{"compound": "(110)-oriented MgLa3Al2 surface", "space_group": "P4/mmm", "system": "film 10.6 angstroms in thickness", "method": "PET-MAD-S 1.6 (machine-learned potential)", "surface formation energy [J m-2]": 0.8}
{"compound": "(100)-oriented Ir2Co surface", "space_group": "C2/m", "system": "film 9.3 angstroms in thickness", "method": "SOGGA", "remark": "doubtful: it includes the strain energy of another functional's geometry", "surface formation energy [J m-2]": 3.6}
{"compound": "(100)-oriented BeCdSe2 surface", "space_group": "Pna21", "system": "film 13.5 angstroms in thickness", "method": "DFT (PBEsol)", "surface formation energy [J m-2]": 0.4}
{"compound": "(11-20)-oriented ScTe surface", "space_group": "P63/mmc", "system": "film 6.1 angstroms in thickness", "method": "HISS", "remark": "doubtful: it includes the strain energy of another functional's geometry", "surface formation energy [J m-2]": 0.7}
{"compound": "Mn5Ni", "space_group": "P-62m", "system": "(10-10) surface, 3.7 Å film", "method": "HSE06 hybrid DFT", "remark": "doubtful: it includes the strain energy of another functional's geometry", "surface formation energy [J m-2]": 3.3}
{"compound": "V3CoNi2", "space_group": "P4/mmm", "system": "(110) surface, 5.3 Å film", "method": "r2SCAN+rVV10", "surface formation energy [J m-2]": 3.2}
{"compound": "KAg2PSe4", "space_group": "I-42m", "system": "(100) surface, 13.7 Å film", "method": "DFT-LDA", "remark": "doubtful: it includes the strain energy of another functional's geometry", "surface formation energy [J m-2]": 0.3}
{"compound": "Ta2MoN3", "space_group": "P-6m2", "system": "(11-20) surface, 5.8 Å film", "method": "DFT (PBEsol)", "surface formation energy [J m-2]": 2.8}
{"compound": "(100)-oriented tetragonal perovskite CsSrCl3 surface", "system": "film 3.9 angstroms in thickness", "method": "HSE06 hybrid DFT", "surface formation energy [J m-2]": 0.2}
{"compound": "LaIrGa3", "space_group": "I4mm", "system": "(100) surface, 6.4 Å film", "method": "DFT (PBEsol)", "surface formation energy [J m-2]": 1.3}
{"compound": "(001)-oriented LaBi2Sb2 surface", "space_group": "Cmcm", "system": "film 9.5 angstroms in thickness", "method": "DFT-LDA", "surface formation energy [J m-2]": 0.5}
{"compound": "(100)-oriented SrCoNiP2 surface", "space_group": "I-4m2", "system": "film 3.8 angstroms in thickness", "method": "HSEsol", "remark": "doubtful: it includes the strain energy of another functional's geometry", "surface formation energy [J m-2]": 1.1}
{"compound": "(111)-oriented Ti6Sn2O surface", "space_group": "Fm-3m", "system": "film 14.3 angstroms in thickness", "method": "r2SCAN+D3(BJ)", "surface formation energy [J m-2]": 2.1}
{"compound": "(100)-oriented BaAu2InSn surface", "space_group": "I-4m2", "system": "film 9.3 angstroms in thickness", "method": "r2SCAN meta-GGA", "surface formation energy [J m-2]": 0.7}
{"compound": "KTaN2", "space_group": "I-42d", "system": "(110) surface, 8.2 Å film", "method": "PET-MAD-S 1.6 (machine-learned potential)", "surface formation energy [J m-2]": 1.8}
{"compound": "(001)-oriented MnPt6Ni5 surface", "space_group": "P2/m", "system": "film 19.4 angstroms in thickness", "method": "DFT (PBEsol)", "surface formation energy [J m-2]": 2.0}
{"compound": "Y6AlTe2", "space_group": "P-62m", "system": "(10-10) surface, 21.3 Å film", "method": "PET-OMat-S (machine-learned potential)", "surface formation energy [J m-2]": 0.6}
{"compound": "(11-20)-oriented Ba6IrPt surface", "space_group": "R-3", "system": "film 7.6 angstroms in thickness", "method": "PET-OMat-S (machine-learned potential)", "surface formation energy [J m-2]": 0.3}
{"compound": "(110)-oriented Pt3PdNi4 surface", "space_group": "P4mm", "system": "film 9.5 angstroms in thickness", "method": "EAM (force field)", "surface formation energy [J m-2]": 2.2}
{"compound": "VCo2NiSi5", "space_group": "Imm2", "system": "(100) surface, 3.7 Å film", "method": "DFT-LDA", "remark": "doubtful: it includes the strain energy of another functional's geometry", "surface formation energy [J m-2]": 2.2}
{"compound": "(100)-oriented V2MnPd8 surface", "space_group": "C2/m", "system": "film 13.2 angstroms in thickness", "method": "DFT (PBEsol)", "remark": "doubtful", "surface formation energy [J m-2]": 2.4}
{"compound": "(11-20)-oriented ordered MgSe0.5Te0.5 surface", "space_group": "R-3m", "system": "film 10.0 angstroms in thickness", "method": "DFT (PBEsol)", "surface formation energy [J m-2]": 0.7}
{"compound": "(110)-oriented pyrite-type GeN2 surface", "space_group": "Pa-3", "system": "film 9.9 angstroms in thickness", "method": "TPSS", "remark": "doubtful: it includes the strain energy of another functional's geometry", "surface formation energy [J m-2]": 2.3}
{"compound": "(100)-oriented CoGaGe surface", "space_group": "P4/nmm", "system": "film 11.8 angstroms in thickness", "method": "DFT (PBEsol)", "surface formation energy [J m-2]": 1.3}